interstitial O near the interface of SiO2 on the polar faces of 4H-SiC, 0.3 Å into the 4H-SiC from interface 1, the Si face, (0001), of 4H-SiC against SiO2, bonded to 1 C + 1 Si at charge 0, bonded to 2 Si at charge -2
functional: HSE06 hybrid DFT
remark: one site in one model; the defect moves or rebonds away from this site; its depth differs with its charge; this method missed its lab check
Fermi level above the 4H-SiC VBM at which charge states 0 and -2 have equal formation energy: 2.39 eV
0/-2 transition level below the CBM of 4H-SiC: 0.75 eV
(0/-2) charge transition level above the VBM of amorphous SiO2: 4.57 eV
(0/-2) charge transition level below the CBM of amorphous SiO2: 2.90 eV